Calculated properties

crystal	space group	system	theory	harmonic vibrational frequency (64-site supercell, single k-point) [cm^-1]
diamond cubic silicon	Fd-3m	Au_Si–C_Si center, charge +1, Cs but nearly C3v symmetry, local vibrational mode: the highest of 2, mainly a stretch of Si-C	HSE06 at r²SCAN's lattice	693